{"compound": "clean GaAs(001) with the c(4×4)β reconstruction", "system": "reaction SiH4(g) → SiH3* + H* (dissociative adsorption) at the two atoms of one dimer (bare As and bare As), central dimer of the block, 1.28 nm² surface cell", "method": "r²SCAN+rVV10", "remark": "this method missed its lab check on barriers; other bonds change too", "reverse barrier height Eb,rev [eV]": 0.72}
{"compound": "a-GaZnO (Ga:Zn = 5:1)", "system": "Ga atom (bonded to 5 O at 1.86 to 2.08 Å), quenched, defect-free, sample ID 2", "method": "r²SCAN with semicore states", "remark": "such values missed their lab check; a learned potential made the glass", "⁷¹Ga C_Q [MHz]": -18.4}